subsurface O migration toward the (101̄0) surface of Ru, least strongly bound atom of the O adlayer (4.3 nm⁻², 3 per cell), from its lowest-energy site within 2.15 Å below the surface to its lowest-energy adsorption site, other adatoms remaining on the surface / r2SCAN+rVV10 on rescaled rev-vdW-DF2 geometries (remark: not checked against measurements; the saddle leads to a state with another adatom moved) / overall energy barrier without zero-point correction: 0.03 eV
a-Si₂N₂O, reaction Si-N + HCl → Si-Cl + H-N of one molecule with one Si-N bond, for a single 1.72 Å bond selected for its low transition-state energy, attacked Si coordinated by 1 O and 3 N, leaving N by 3 Si at 87° and 122° to that bond / r2SCAN+rVV10 (remark: a learned potential made the glass; the attacked bond doesn't fully break) / zero-point vibrational energy correction to the reaction energy (isolated molecule and bare glass as reactants): 0.16 eV
4H-SiC(0001):H (one H per top Si atom) following adsorption of 6.1 HF per square nanometre, removal of one surface atom as SiHF2(g), surface area of 0.98 nm² per cell / rev-vdW-DF2//r2SCAN+rVV10 (remark: not checked against measurements; a rebuilt layer, which a real surface needn't reach; an upper bound; on the hexagonally stacked one of this polytype's two terraces) / lowest removal energy found among the sites, with any ligands supplied by the surface: 3.00 eV
Al₃Sc (scandium trialuminide) (space group Pm3̄m, cubic), L12 phase, uniaxially strained perpendicular to the (110) planes, in-plane lattice constrained / r²SCAN / true stress at 18% tensile strain: 14.0 GPa / true stress at 21% tensile strain: 14.5 GPa
the aqueous cleavage of the Si-O bond of Si(CH3)F2-OSiH3 (a cluster model of a low-k organosilicate) by water, 3 further explicit waters, in pure water, associative path / LC-ωPBE-D3(BJ)/SMD//B3LYP-D4 (remark: this method missed its lab check; the change with temperature is unreliable) / log10(k_Eyring/s⁻¹) per bond at 80 °C in pure water: 1.0 / log10(k_Eyring/s⁻¹) per bond at 160 °C in pure water: 1.6
monoclinic hafnium oxide, sulfur–silicon defect pair (S(O)–Si(Hf)), charge -1, spin 1/2, on the O site with 4 Hf at a mean 2.20 Å, about C1 symmetry, nucleus: S with 1 Si at 2.26 Å and 3 Hf at 2.46 to 2.50 Å, part of the defect, 2.26 Å from the atom with the most spin / DD-PBE0 on HSE06 geometries (remark: this charge is never the stable one) / C_Q(³³S): -13.0 MHz / spin density integrated over the atom's Voronoi cell: 0.142 electrons
ordered Hf₀.₅Zr₀.₅O₂ (space group Pc, monoclinic), lanthanum–hydrogen defect pair (La(Zr)–Hᵢ), polar orthorhombic phase, Hf and Zr in alternate (001) planes, charge +1, spin 1/2, about C1 symmetry, nucleus: Zr with 7 O at 2.02 to 2.27 Å, 2.12 Å from the atom with the most spin / r2SCAN on HSE06 geometries (remark: a lower, rearranged state exists; the isotropic part lacks core polarization; in a test radical the isotropic part was over 25% off the all-electron value) / ⁹¹Zr anisotropic hyperfine coupling constant b (A∥ = a + 2b): -0.82 MHz
argutite (germanium dioxide), cobalt dopant on a germanium site, total magnetic moment 1 μB for q = 0 and 0 μB for q = -1 / DD-r2SCAN (remark: a lower electronic state was found; such values missed their lab check) / Franck–Condon relaxation energy in charge state 0 after a vertical transition from charge state -1: 0.73 eV / Huang-Rhys parameter for charge state 0, from the relaxed geometry of charge state -1: 9.7 / ħω_eff, charge state q = 0, along the 0/-1 configuration coordinate: 65 meV / Franck–Condon relaxation energy in charge state -1 after a vertical transition from charge state 0: 0.75 eV / Huang-Rhys parameter for charge state -1, from the relaxed geometry of charge state 0: 9.8 / ħω_eff, charge state q = -1, along the 0/-1 configuration coordinate: 68 meV